First-principles data

Calculations on Ti₄GaAlC₂ (space group P6̄m2) with PW91 yield an average DOS within approximately ±0.4 eV of the Fermi level of 0.391 states/eV per atom.

With WC, we obtain for Hf₂ZrNbO₈ (space group C222) an average DOS within approximately ±0.4 eV of the Fermi level of 0.319 states/eV per atom.

Calculations on Ta₃WC₂ (space group P3m1) with DFT (PBE) yield an average DOS within approximately ±0.4 eV of the Fermi level of 0.316 states/eV per atom.

Calculations on Nb substituting for Mo in WMo (space group Cmmm) (25% Nb) with DFT (PBEsol) yield an average DOS within approximately ±0.4 eV of the Fermi level of 0.488 states/eV per atom.

With DFT (PBE), we obtain for Pt3Li3ZnGe (space group Pmm2) an average DOS within approximately ±0.4 eV of the Fermi level of 0.382 states/eV per atom.

Calculations on Ta₄C₃P (space group Pm3̄m) with r2SCAN meta-GGA yield an average DOS within approximately ±0.4 eV of the Fermi level of 0.356 states/eV per atom.

With DFT (PBE), we obtain for delta-WN an average DOS within approximately ±0.4 eV of the Fermi level of 0.528 states/eV per atom.

Calculations on a neutral palladium antisite on the arsenic site (Pd_{As}) in Pd₅InAs (space group P4/mmm) (28-site supercell) with DFT (PBE) (remark: doubtful) yield an average DOS within approximately ±0.4 eV of the Fermi level of 0.469 states/eV per atom.